* GeBiSbTe4, freestanding sheet, +4% in-plane uniaxial strain perpendicular to the shortest lattice vector: DFT-PBE in-plane lateral strain -0.714 %
* BiSb3Se3Te3, freestanding sheet, +2% in-plane uniaxial strain perpendicular to the shortest lattice vector: DFT-PBEsol in-plane lateral strain -0.513 %
* ScTeCl, freestanding sheet, +2.4% in-plane uniaxial strain perpendicular to the shortest lattice vector: DFT (LDA) in-plane lateral strain -0.816 %
* ordered SbOCl0.5Br0.5, freestanding sheet, +1.2% in-plane uniaxial strain perpendicular to the shortest lattice vector: DFT-PBEsol in-plane lateral strain -0.562 %
* TiSTe, freestanding sheet, -0.75% in-plane uniaxial strain perpendicular to the shortest lattice vector: DFT-PBEsol in-plane lateral strain 0.103 %
* Pt2SnSSe5, freestanding sheet, -0.5% in-plane uniaxial strain perpendicular to the shortest lattice vector: DFT-PBE in-plane lateral strain 0.105 %
* BiSbTe3, freestanding sheet, -0.75% in-plane uniaxial strain perpendicular to the shortest lattice vector: DFT-PBEsol in-plane lateral strain 0.197 %
* ordered Zr0.5Ti0.5SSe, freestanding sheet, +1% uniaxial strain along the shortest lattice vector: DFT-PBEsol in-plane lateral strain -0.206 %
* ReMoS4, freestanding sheet, +1% in-plane uniaxial strain perpendicular to the shortest lattice vector: DFT-PBE in-plane lateral strain -0.161 %
* SnZrS4, freestanding sheet, +0.8% in-plane uniaxial strain perpendicular to the shortest lattice vector: DFT-r2SCAN in-plane lateral strain -0.157 %
* ordered NbSe0.5Te1.5, freestanding sheet, -0.8% uniaxial strain along the shortest lattice vector: DFT-PBEsol in-plane lateral strain 0.153 %
* Bi3SbTe6, freestanding sheet, -1.2% uniaxial strain along the shortest lattice vector: DFT-PBE in-plane lateral strain 0.296 %
* MoTaSe4, freestanding sheet, -1.5% in-plane uniaxial strain perpendicular to the shortest lattice vector: DFT-PBE in-plane lateral strain 0.346 %
* As2S3, sheet, +2% uniaxial strain in its plane, at right angles to a shortest lattice vector: DFT-PBEsol in-plane lateral strain -0.740 %
* ordered W0.5Mo0.5S2, freestanding sheet, +0.75% uniaxial strain along the shortest lattice vector: DFT-PBE in-plane lateral strain -0.175 %
* In6Se5S, freestanding sheet, -1% uniaxial strain along the shortest lattice vector: DFT-r2SCAN in-plane lateral strain 0.286 %